Neutral copper in an interstitial position in AgTlRhF₆ (P312) (supercell of 27 atoms) was studied in r²SCAN, where its largest host-atom relaxation distance equals 3.450 Å. Within r²SCAN, a neutral H interstitial in CaPb4S5 (I4/m) (40-atom cell) is found to have a largest host-atom relaxation distance of 0.307 Å. Within r²SCAN, neutral hydrogen in an interstitial position in CrIr₂Rh (Amm2) (supercell of 32 atoms) is found to have a largest host-atom relaxation distance of 0.061 Å. Within r²SCAN, neutral interstitial yttrium in YLuSc₂O₆ (R3) (supercell of 40 atoms) is found to have a largest host-atom relaxation distance of 0.589 Å. A neutral O interstitial in Pt5S5Se4Te (P3m1) (45-atom cell) was studied in r2SCAN+D3(BJ), where its largest host-atom relaxation distance equals 0.303 Å. Within r²SCAN, neutral copper in an interstitial position in tetragonal CsAgCl₂ (supercell of 32 atoms) is found to have a largest host-atom relaxation distance of 0.539 Å. Within r²SCAN, neutral interstitial vanadium in Ta₆NbVC₄ (P3m1) (supercell of 48 atoms) (remark: doubtful: the result may have an error that comes from the set-up or the analysis) is found to have a largest host-atom relaxation distance of 2.005 Å. Neutral lithium in an interstitial position in In₂GaAl₂As₅ (Imm2) (supercell of 30 atoms) was studied in r²SCAN, where its largest host-atom relaxation distance equals 0.085 Å.